{"formula": "the reactant complex of the gas-phase oxygen transfer Ir(Me-amd)(CO) + N2O → IrO(Me-amd)(CO) + N2", "case": "singlet; Me-amd: N,N'-dimethylacetamidinate", "xc": "ωB97X-D3(BJ)", "relative entropy at 298 K and 1 bar (vs. separated reactants) [J/(mol K)]": -162.9, "Ir–N bond length (additional bond between the reactants) [angstrom]": 1.98, "Ir–N Mayer BO (additional inter-reactant bond)": 0.63, "Hirshfeld charge of the first reactant fragment [e]": -0.07}
{"formula": "intermediate of the gas-phase ligand exchange Ta((CH3)3CN)(N(CH3)2)3 + BH3 → TaH((CH3)3CN)(N(CH3)2)2 + BH2N(CH3)2", "case": "singlet, with both the old and the new bonds", "xc": "ωB97X-D3(BJ)", "relative entropy at 298 K and 1 bar (vs. separated reactants) [J/(mol K)]": -162.6, "Ta–B bond length (additional bond between the reactants) [angstrom]": 2.41, "Ta–B Mayer BO (additional inter-reactant bond)": 0.28, "Hirshfeld charge of the first reactant fragment [e]": 0.20}
{"formula": "the reactant complex of the gas-phase ligand exchange Ga(C2H5)2(CH3) + Al(CH3)3 → Ga(C2H5)(CH3)2 + Al(C2H5)(CH3)2", "case": "singlet", "xc": "ωB97X-D3(BJ)", "relative entropy at 298 K and 1 bar (vs. separated reactants) [J/(mol K)]": -204.5, "Ga–Al bond length (additional bond between the reactants) [angstrom]": 2.55, "Ga–Al Mayer BO (additional inter-reactant bond)": 0.24, "C–Al bond length (additional bond between the reactants) [angstrom]": 2.13, "C–Al Mayer BO (additional inter-reactant bond)": 0.57, "Hirshfeld charge of the first reactant fragment [e]": 0.04}
{"formula": "reactant complex of the gas-phase insertion SiH(N(CH3)2)3 + SiF2 → CH3N(CH3)Si(N(CH3)2)(SiHF2)N(CH3)CH3", "case": "singlet", "xc": "ωB97X-D3(BJ)", "relative entropy at 298 K and 1 bar (vs. separated reactants) [J/(mol K)]": -187.4, "N–Si bond length (additional bond between the reactants) [angstrom]": 2.13, "N–Si Mayer BO (additional inter-reactant bond)": 0.48, "Hirshfeld charge of the first reactant fragment [e]": 0.29}
{"formula": "product complex of the gas-phase protolysis Ni(EtCp)2 + HCl → Ni(EtCp)Cl + EtCpH", "case": "triplet; EtCpH: 1-ethylcyclopentadiene", "xc": "ωB97X-D3(BJ)", "relative entropy at 298 K and 1 bar (vs. separated reactants) [J/(mol K)]": -129.7, "Hirshfeld charge of the first reactant fragment [e]": 0.30, "summed atomic spin populations Σρ_spin of the reactant 1 fragment": 1.90}
{"formula": "intermediate species in the vapor-phase ligand exchange of WO2Cl2 with AlH(CH3)2 producing WH(O)2Cl and Al(CH3)2Cl", "case": "singlet, with both the old and the new bonds", "xc": "ωB97X-D3(BJ)", "relative entropy at 298 K and 1 bar (vs. separated reactants) [J/(mol K)]": -171.4, "W–Al bond length (additional bond between the reactants) [angstrom]": 3.09, "W–Al Mayer BO (additional inter-reactant bond)": 0.17, "Hirshfeld charge of the first reactant fragment [e]": -0.09}
{"formula": "product complex of the gas-phase ligand exchange Ta((CH3)3CN)(N(CH3)2)3 + AlH(CH3)2 → TaH((CH3)3CN)(N(CH3)2)2 + Al(N(CH3)2)(CH3)2", "case": "singlet", "xc": "ωB97X-D3(BJ)", "relative entropy at 298 K and 1 bar (vs. separated reactants) [J/(mol K)]": -223.7, "N–Al bond length (additional bond between the reactants) [angstrom]": 1.94, "N–Al Mayer BO (additional inter-reactant bond)": 0.58, "Hirshfeld charge of the first reactant fragment [e]": 0.18}
{"formula": "pre-reaction complex of the gas-phase protolysis Nb(CH3)3Cl2 + CH3OH → Nb(CH3O)(CH3)3Cl + HCl", "case": "singlet", "xc": "ωB97X-D3(BJ)", "relative entropy at 298 K and 1 bar (vs. separated reactants) [J/(mol K)]": -172.8, "Hirshfeld charge of the first reactant fragment [e]": -0.17}
{"formula": "the reactant complex of the gas-phase abstraction Ru(dmbd)(CO)3 + O → Ru(CH3C(CH2)C(CH2)CH2)(CO)3 + OH", "case": "triplet; dmbd: 2,3-dimethylbutadiene", "xc": "ωB97X-D3(BJ)", "relative entropy at 298 K and 1 bar (vs. separated reactants) [J/(mol K)]": -101.0, "Ru–O bond length (additional bond between the reactants) [angstrom]": 1.89, "Ru–O Mayer BO (additional inter-reactant bond)": 1.10, "Hirshfeld charge of the first reactant fragment [e]": 0.31, "summed atomic spin populations Σρ_spin of the reactant 1 fragment": 1.02}